First-principles data

rhombohedral Zn6CdS7 (No. 160) was studied in Stillinger-Weber (force field), where its min. optical phonon freq. at Γ (imag. as negative) equals 33.66 1/cm.
Ca2MgS3 (P-3m1) was studied in PBEsol, where its min. optical phonon freq. at Γ (imag. as negative) equals 128.2 1/cm, its average ε_∞ equals 5.366, its mean κ_lat (T = 300 K) equals 10.67 W/(m K), its 300 K lattice thermal conductivity (LTC) transverse to the c axis equals 10.11 W/(m K), its c-axis phonon thermal conductivity κ_ph at T = 300 K equals 11.79 W/(m K) and its mean κ_lat of the monoisotopic crystal at T = 300 K equals 11.08 W/(m K).
Within PET-MAD-S 1.6 (machine-learned potential), cubic Zn2Si (No. 225) is found to have a min. optical phonon freq. at Γ (imag. as negative) of 128.7 1/cm.
orthorhombic CuNaSe (No. 63) (P = 6 GPa) was studied in PBEsol, where its min. optical phonon freq. at Γ (imag. as negative) equals 48.22 1/cm, its average ε_∞ equals 7.969 and its isotropically averaged refractive index n(λ → ∞) equals 2.823.
GaAlSb2 (R3m) was studied in PBEsol, where its min. optical phonon freq. at Γ (imag. as negative) equals 45.32 1/cm, its mean κ_lat (T = 300 K) equals 32.80 W/(m K), its 300 K lattice thermal conductivity (LTC) transverse to the c axis equals 32.27 W/(m K), its c-axis phonon thermal conductivity κ_ph at T = 300 K equals 33.86 W/(m K) and its mean κ_lat of the monoisotopic crystal at T = 300 K equals 33.46 W/(m K).
Within PET-OMAD-S (machine-learned potential), tetragonal Zn4YMg3 (No. 123) is found to have a min. optical phonon freq. at Γ (imag. as negative) of 40.10 1/cm.
trigonal ordered In0.25Al0.75As (No. 156) was studied in PBEsol, where its min. optical phonon freq. at Γ (imag. as negative) equals 41.35 1/cm.
orthorhombic ordered Sn0.5Ge0.25Si0.25 (No. 25) was studied in PET-OMat-S (machine-learned potential), where its min. optical phonon freq. at Γ (imag. as negative) equals 58.03 1/cm.
As measured, Nb2PbO6 (changbaiite, R3m) has a refractive index of 2.485 (at 589 nm, in the basal plane). Within r2SCAN, monoclinic Nb2PbO6 (No. 12) is found to have a min. optical phonon freq. at Γ (imag. as negative) of 51.19 1/cm, an average ε_∞ of 4.782 and an isotropically averaged refractive index n(λ → ∞) of 2.187.
Within r2SCAN, Zn4SeS2Te (Cm) (+3.6% uniaxial strain along [100], other dimensions held) is found to have a min. optical phonon freq. at Γ (imag. as negative) of 55.87 1/cm.
As measured, unstrained In2O3 (Ia-3) has an electronic permittivity of 3.95 and a refractive index of 1.958. bixbyite In2O3 ((001) plane strained biaxially by +2.4%) was studied in r2SCAN, where its min. optical phonon freq. at Γ (imag. as negative) equals 98.40 1/cm, its average ε_∞ equals 4.424 and its isotropically averaged refractive index n(λ → ∞) equals 2.103.
trigonal PbGa2Ni2 (No. 164) was studied in LDA, where its min. optical phonon freq. at Γ (imag. as negative) equals 76.42 1/cm.
orthorhombic CaO3 (No. 41) ((001) plane strained biaxially by +1.5%) was studied in LDA, where its min. optical phonon freq. at Γ (imag. as negative) equals 75.15 1/cm, its average ε_∞ equals 3.375 and its isotropically averaged refractive index n(λ → ∞) equals 1.837.
ZrWGe (P-62m) was studied in PET-OMAD-S (machine-learned potential), where its min. optical phonon freq. at Γ (imag. as negative) equals 108.9 1/cm.
rhombohedral ZnCaPH (No. 166) was studied in HSE06, where its min. optical phonon freq. at Γ (imag. as negative) equals 93.69 1/cm.
Within r2SCAN, trigonal WMoSi2C4 (No. 156) is found to have a min. optical phonon freq. at Γ (imag. as negative) of 77.07 1/cm.